DFT results

[HSE06-D3(BJ)//r²SCAN+rVV10] amorphous Al₂O₃ with a surface F coverage of 7.2 nm⁻², etch step *AlF2 + *O + HF(g) + HF(g) → *AlF2-F + *O-H + HF(g) (HF splitting its H-F bond over AlF2 and O, with a second HF as the proton's relay), initial bond lengths of the site's one Al: Al–F 1.65 and 1.72 Å, Al–O 1.79 and 1.82 Å, 1.11 nm² surface cell (remark: not checked against measurements; a higher saddle may lie on the way; a lower path may exist; one patch of a glass that a learned potential made; one site of one small amorphous model; the barrier may be largely the molecule's release from another site; the surface is metastable, as it has a lower form): E_act (adsorbed reactants → TS) = 1.04 eV, energy of the transition state with respect to the infinitely separated reactants = -0.75 eV, reverse activation energy relative to the adsorbed products = 0.36 eV